First-principles data

carborundum (space group P6₃/mmc, hexagonal)
functional: DFT-LDA
remark: doubtful: it includes the strain energy of another functional's geometry
energy relative to the P63mc phase: 774.4 meV atom⁻¹

sphalerite (zinc monosulfide)
functional: PET-OMAD-S (machine-learned potential)
energy relative to the P63mc phase: -1.04 meV atom⁻¹